Simulation summary

The La_Hf-Li_i complex in monoclinic HfO2 was studied in DFT-HSE06 (remark: some electrons of La_Hf–Li_i(-2) may be the host's own; some electrons of Li_i(-1) may be the host's own), where its binding energy (positive if they attract) (La_Hf(-1) + Li_i(-1) → La_Hf–Li_i(-2)) equals 0.01 eV.